Simulation summary

compound & symmetry & system & functional & remark & surface energy per unit area [J/m²] \\
\hline
In3Ag8 & No. 12 & (110) face, 11.2 Å slab & HISS & doubtful: it includes the strain energy of another functional's geometry & 0.90 \\
SnNb8 & No. 139 & (110) face, 13.9 Å slab & PBEsol & - & 2.72 \\
PtAg2Cu3 & R3m & (11-20) surface, 5.4 Å film & HSE06 & doubtful: it includes the strain energy of another functional's geometry & 1.31 \\
rutile vanadium dioxide & No. 136 & (101) face, 9.5 Å slab & MACE-MPA-0 (machine-learned potential) & - & 0.94 \\
Sc4RuCo & I422 & (100) surface, 12.5 Å film & N12 & doubtful: it includes the strain energy of another functional's geometry & 1.44 \\
Al2CuAu6 & No. 69 & (001) face, 12.4 Å slab & HSEsol & doubtful: it includes the strain energy of another functional's geometry & 1.24 \\
Nb2Si & I4/mcm & (101) surface, 5.9 Å film & HSE12s & doubtful: it includes the strain energy of another functional's geometry & 2.65 \\
Tl3Cd2I7 & Pbam & (010) surface, 7.4 Å film & r²SCAN & doubtful: it includes the strain energy of another functional's geometry & 0.11 \\
cesium hexafluorotitanate & No. 225 & (110) face, 9.5 Å slab & PET-MAD-S 1.6 (machine-learned potential) & - & 0.20 \\
scheelite-type BiLiF4 & - & (101) face, 14.3 Å slab & PBEsol & - & 0.55 \\
hexagonal gadolinium oxide & No. 164 & (0001) face, 17.5 Å slab & LDA & doubtful: it includes the strain energy of another functional's geometry & 1.10 \\
Au4Sc & No. 87 & (001) face, 8.1 Å slab & r2SCAN+SOC & - & 1.51 \\
wurtzite CdSe & P63mc & (10-10) surface, 3.7 Å film & PBEsol & - & 0.27 \\
Pt6MnMg5 & No. 71 & (001) face, 6.2 Å slab & PET-OMat-S (machine-learned potential) & - & 1.33 \\
Rh2CaSi2 & No. 139 & (100) face, 6.1 Å slab & r²SCAN & - & 1.79 \\
half-Heusler lithium zinc arsenide & - & (110) face, 16.6 Å slab & r²SCAN & - & 0.58 \\
Co3Fe & No. 166 & (11-20) face, 3.7 Å slab & HISS & doubtful: it includes the strain energy of another functional's geometry & 2.00 \\
Li2NaSb & No. 225 & (110) face, 12.0 Å slab & r²SCAN & - & 0.55 \\
AlAu4Y5 & No. 123 & (101) face, 13.9 Å slab & PBEsol & - & 1.45 \\
FeRuZrSc & No. 216 & (110) face, 8.9 Å slab & r²SCAN & doubtful: it includes the strain energy of another functional's geometry & 1.91 \\
InZr4Sc & No. 65 & (010) face, 7.1 Å slab & WC & doubtful: it includes the strain energy of another functional's geometry & 2.00 \\
RbCl2F & No. 123 & (110) face, 14.0 Å slab & WC & - & 0.11 \\
Ta2Na2SeS3 & No. 156 & (11-20) face, 5.1 Å slab & PET-OMAD-S (machine-learned potential) & - & 1.15 \\
In3Ga2As4Sb & Cm & (010) surface, 8.5 Å film & PBEsol+D3 & doubtful: it includes the strain energy of another functional's geometry & 0.69 \\
SnIrCa & No. 129 & (100) face, 6.6 Å slab & WC & doubtful: it includes the strain energy of another functional's geometry & 0.95 \\
HNiOCl & No. 160 & (010) face, 4.9 Å slab & HISS & doubtful: it includes the strain energy of another functional's geometry & 0.47 \\
TaWMo2 & Immm & (010) surface, 11.2 Å film & r2SCAN+SOC & - & 3.13 \\
Au4Pd3 & No. 71 & (010) face, 7.9 Å slab & HSE06 & doubtful: it includes the strain energy of another functional's geometry & 1.32 \\
Cr5V4 & No. 139 & (110) face, 12.2 Å slab & mBEEF & doubtful: it includes the strain energy of another functional's geometry & 2.96 \\
Al2Pt3 & No. 194 & (0001) face, 13.0 Å slab & r²SCAN & - & 1.16 \\
BaPdP & P-6m2 & (11-20) surface, 4.2 Å film & optPBE-vdW & doubtful: it includes the strain energy of another functional's geometry & 0.88 \\
SrCaSn6 & R-3m & (0001) surface, 10.9 Å film & PBEsol & - & 0.46 \\